| compound | space group | functional | remark | result |
|---|---|---|---|---|
| tetragonal Fe₃Pt₁₂Cu | P4/mmm | r2SCAN | - | site-resolved magnetic moment (Cu) -0.04 Bohr magnetons |
| rhombohedral Sr₃InCrO₆ | R3̄c | r2SCAN+U | - | compression modulus 120 GPa |
| tetragonal Sc₂FeAg | P4/mmm | r2SCAN | - | ΔH_f -0.1 eV/atom |
| orthorhombic Ta₅Mn | Cmmm | r2SCAN | - | tantalum 5d density of states at the Fermi energy per eV per tantalum atom 0.79; manganese 3d density of states at the Fermi energy per eV per manganese atom 0.85 |
| Y5Pd2In | I4/mcm | r2SCAN | - | mean atomic spin moment of indium including its induced spin density 0.08 Bohr magnetons |
| V12ZnGa3 | Pmmm | r2SCAN | - | vanadium 3d density of states at the Fermi energy per eV per vanadium atom 1.19; zinc 3d density of states at the Fermi energy per eV per zinc atom 0.041; gallium 4s density of states at the Fermi energy per eV per gallium atom 0.020; gallium 4p density of states at the Fermi energy per eV per gallium atom 0.22 |
| cubic CrFeRuGe | F4̄3m | r2SCAN | - | real part of the relative permittivity at 633 nm 17; imaginary part of the dielectric function at 633 nm 35 |
| monoclinic LaRuH₅ | P2₁/m | r2SCAN | - | ε_2^inter(3 eV) 6.1; ε_2^inter(5 eV) 6.8 |
| tetragonal Cr₃Ni₁₂Ga | P4/mmm | r2SCAN | metallic, and in good metals electrons carry most of the heat | B/G ratio 2.07; longitudinal acoustic velocity 6.05 km/s; speed of sound (transverse waves) 3.28 km/s; Debye velocity 3.66 km/s; Debye temp. 490 K; minimum lattice contribution to the thermal conductivity 1.4 W/m·K |
| monoclinic FrHo₅S₈ | C2/m | r2SCAN+rVV10 shifted to the HSE06 gap | - | refractive index in the long-wavelength limit 2.29; electronic dielectric constant 5.23; real part of the complex refractive index at 589 nm 2.40; optical anisotropy Δn in the long-wavelength limit 0.092; birefringence at 589 nm 0.115; reciprocal dispersive power 14 |
| triclinic C₁₂H₁₈N₄O | P1̄ | r2SCAN+rVV10 | - | principal component of the electric field gradient at the oxygen site 16.2 ×10²¹ V/m²; η of the EFG at O 0.92; absolute value of eQV_zz/h at the oxygen nucleus 10.0 MHz; frequency of the uppermost O NQR line 2.69 MHz |
| orthorhombic Y₃Mg₂Au₄ | Amm2 | r2SCAN | - | C44 31.2 GPa; C55 36.7 GPa; C66 34.8 GPa |